formula; symmetry; method; result
GdYW₂Si₂C; Cm, No. 8; r2SCAN; "plasma frequency 2.37 eV; rms electron group velocity at E_F 3.73 ×10⁵ m/s; bulk resistivity × electron mean free path 37.3 ×10⁻¹⁶ Ω m²; lowest plasma frequency ω_p 2.26 eV; highest plasma frequency ω_p in any direction 2.49 eV; product of resistivity and electron mean free path along the most favourable axis 32.7 ×10⁻¹⁶ Ω m²"
Ti₆IrSb; Pm-3, No. 200; r2SCAN; "plasma frequency 2.31 eV; rms electron group velocity at E_F 1.65 ×10⁵ m/s; bulk resistivity × electron mean free path 16.9 ×10⁻¹⁶ Ω m²"
Sr₂MgAl; Fm-3m, No. 225; r2SCAN; "plasma frequency 4.12 eV; rms electron group velocity at E_F 5.57 ×10⁵ m/s; bulk resistivity × electron mean free path 17.0 ×10⁻¹⁶ Ω m²"
Ba₄Rh; Cmce, No. 64; r2SCAN+rVV10; "plasma frequency 1.81 eV; rms electron group velocity at E_F 3.00 ×10⁵ m/s; bulk resistivity × electron mean free path 47.1 ×10⁻¹⁶ Ω m²; lowest plasma frequency ω_p 1.73 eV; highest plasma frequency ω_p in any direction 1.92 eV; product of resistivity and electron mean free path along the most favourable axis 41.2 ×10⁻¹⁶ Ω m²"
Ag₄SbTe₄; C2/m, No. 12; r2SCAN+rVV10; "plasma frequency 2.57 eV; rms electron group velocity at E_F 4.48 ×10⁵ m/s; bulk resistivity × electron mean free path 36.4 ×10⁻¹⁶ Ω m²; lowest plasma frequency ω_p 1.22 eV; highest plasma frequency ω_p in any direction 3.28 eV; product of resistivity and electron mean free path along the most favourable axis 23.3 ×10⁻¹⁶ Ω m²"
Sr₃Mg₇Ge₄; C2/m, No. 12; r2SCAN; "plasma frequency 2.02 eV; rms electron group velocity at E_F 3.64 ×10⁵ m/s; bulk resistivity × electron mean free path 46.8 ×10⁻¹⁶ Ω m²; lowest plasma frequency ω_p 1.72 eV; highest plasma frequency ω_p in any direction 2.31 eV; product of resistivity and electron mean free path along the most favourable axis 39.4 ×10⁻¹⁶ Ω m²"
Pd₁₂Cu₆In; R-3, No. 148; r2SCAN; "plasma frequency 3.46 eV; rms electron group velocity at E_F 3.10 ×10⁵ m/s; bulk resistivity × electron mean free path 18.1 ×10⁻¹⁶ Ω m²; lowest plasma frequency ω_p 3.00 eV; highest plasma frequency ω_p in any direction 4.22 eV; product of resistivity and electron mean free path along the most favourable axis 12.8 ×10⁻¹⁶ Ω m²"
FeSn₂ (iron distannide); C2/m, No. 12; r2SCAN; "plasma frequency 5.17 eV; rms electron group velocity at E_F 6.46 ×10⁵ m/s; bulk resistivity × electron mean free path 13.6 ×10⁻¹⁶ Ω m²; lowest plasma frequency ω_p 4.38 eV; highest plasma frequency ω_p in any direction 5.59 eV; product of resistivity and electron mean free path along the most favourable axis 10.4 ×10⁻¹⁶ Ω m²"